Compound	Case	Theory	Remark	Result
low-cristobalite SiO2(101) with 4.9 single silanol groups per square nanometre	reaction Hf-O-H* + Hf(NMe2)4 → Hf-O-Hf(NMe2)3* + HNMe2 (next cycle's ligand exchange; following O-H* + HfCl4 → O-HfCl3* + HCl and then O-HfCl3* + H2O → O-HfCl2(OH)* + HCl and then O-HfCl2(OH)* + H2O → O-HfCl(OH)2* + HCl and then O-HfCl(OH)2* + H2O → O-Hf(OH)3* + HCl; the grafted Hf is bonded to one O and one OH of the surface), 1.63 nm² cell	transition-state theory on HSE06-D3(BJ)//r2SCAN+rVV10	r2SCAN+rVV10 missed its lab check on barriers; a lower path may exist; other bonds change too; the products lie above the transition state	log₁₀ of the first-order rate constant for reaction from the adsorbed state, in s⁻¹, at 100 °C 11.3; log₁₀ of the first-order rate constant for reaction from the adsorbed state, in s⁻¹, at 200 °C 11.8; log₁₀ of the first-order rate constant for reaction from the adsorbed state, in s⁻¹, at 300 °C 12.1
clean Ge(001)-(2×1) apart from the reaction site	reaction Cl* + H* → HCl(g) (recombinative desorption) at the two atoms of one dimer (Ge-Cl and Si-H), 2.56 nm² cell	transition-state theory on HSE06-D3(BJ)//r2SCAN+rVV10	r2SCAN+rVV10 missed its lab check on barriers; the products lie above the transition state; the saddle may be that of another motion	log10 of the rate constant in s⁻¹ at 300 °C -3.4; log10 of the rate constant in s⁻¹ at 400 °C -0.7; log10 of the rate constant in s⁻¹ at 500 °C 1.3
clean Si(001)-(2×1) apart from the reaction site	reaction AsH2* → AsH* + H* (decomposition of an adsorbed fragment; the group's H moves to a surface Si atom that is two bonds from its site, and its As atom bonds to a surface Si atom that is two bonds from its site) at the two atoms of one dimer (Si-AsH2 and Si-H), 2.36 nm² cell	transition-state theory on rev-vdW-DF2//r2SCAN+rVV10	r2SCAN+rVV10 missed its lab check on barriers; a bare dimer is flat rather than buckled in some state; a spin crossing wasn't calculated	log10 of the rate constant in s⁻¹ at 400 °C 6.6; log10 of the rate constant in s⁻¹ at 600 °C 8.0; log10 of the rate constant in s⁻¹ at 800 °C 9.0; log10 of the rate constant in s⁻¹ at 1000 °C 9.6
otherwise H-covered Si(001)-2×1, with one Sn atom in the nearest like top site that isn't bonded to the site	reaction SiHCl3(g) → SiHCl2* + Cl* (dissociative adsorption) at the two atoms of one dimer (bare Si and bare Si), 2.36 nm² cell	transition-state theory on rev-vdW-DF2//r2SCAN+rVV10	r2SCAN+rVV10 missed its lab check on barriers	log₁₀ of the first-order rate constant for reaction from the adsorbed state, in s⁻¹, at 800 °C 10.9; log₁₀ of the first-order rate constant for reaction from the adsorbed state, in s⁻¹, at 1000 °C 11.1
(111)-oriented germanium in which every top surface atom carries one F atom	etch step (*Ge)3GeF + HF(g) → (*Ge)2GeF2 + *GeH (HF breaking the Ge-Ge back bond), 1.25 nm² cell	transition-state theory on HSE06-D3(BJ)//r2SCAN+rVV10	r2SCAN+rVV10 missed its lab check on barriers	base-10 logarithm of the first-order rate constant in s⁻¹ for reaction of the adsorbed reactant at 25 °C -19.7; base-10 logarithm of the first-order rate constant in s⁻¹ for reaction of the adsorbed reactant at 250 °C -5.9
amorphous Si3N4 with 4.3 NH2 and 4.3 NH per nm²	etch step (*N)3Si(NH2) + HF(g) + HF(g) → (*N)2SiF(NH2) + *NH + HF(g) (HF breaking the Si-N back bond, with a second HF as the proton's relay), at a site where one Si atom starts bonded to N at 1.73, N at 1.73, N at 1.79, N at 1.79 Å, 1.16 nm² cell	transition-state theory on ωB97M-V//r2SCAN+rVV10	r2SCAN+rVV10 missed its lab check on barriers; a higher saddle may lie on the way; its edge-sharing tetrahedra may be unusually reactive; one patch of a glass that a learned potential made; one site of one small amorphous model; the saddle may be that of another motion; the surface is metastable, as it has a lower form	log10 of the first-order rate constant in s⁻¹ for reaction of the adsorbed reactant at 25 °C 0.1; log10 of the first-order rate constant in s⁻¹ for reaction of the adsorbed reactant at 250 °C 5.4; log10 of the first-order rate constant in s⁻¹ for reaction of the adsorbed reactant at 600 °C 8.3
AlN(10-10) with adsorbed NH2 (one per top Al) and H (one per top N)	reaction N-H* + AlCl3 → N-AlCl2* + HCl (first ligand exchange), 0.93 nm² cell	transition-state theory on ωB97M-V//r2SCAN+rVV10	r2SCAN+rVV10 missed its lab check on barriers; the products lie above the transition state	log₁₀ of the first-order rate constant for reaction from the adsorbed state, in s⁻¹, at 100 °C 3.2; log₁₀ of the first-order rate constant for reaction from the adsorbed state, in s⁻¹, at 200 °C 5.3; log₁₀ of the first-order rate constant for reaction from the adsorbed state, in s⁻¹, at 300 °C 6.6; log₁₀ of the first-order rate constant for reaction from the adsorbed state, in s⁻¹, at 400 °C 7.6